Compound  Space group  Method  Result
monoclinic InSBr (indium thiobromide)  P2₁/c  r2SCAN+rVV10  per-atom electron population of the occupied In(5s) states 0.9; VBM-referenced center of mass of the occupied In 5s partial DOS -5.40 eV; per-atom electron population of the occupied In(5p) states 1.5; per-atom electron population of the occupied S(3p) states 4.6; VBM-referenced center of mass of the occupied S 3p partial DOS -1.64 eV; per-atom electron population of the occupied Br(4p) states 5.3
hexagonal ScVB₄  P6/mmm  r²SCAN  ΔH_f -0.9 eV atom⁻¹
triclinic C₆H₁₂Ga₄O₁₈P₆  P-1  r2SCAN+rVV10  bulk modulus K 41 GPa
YCoF5  C2/c  r2SCAN+U  ΔH_f -3.5 eV atom⁻¹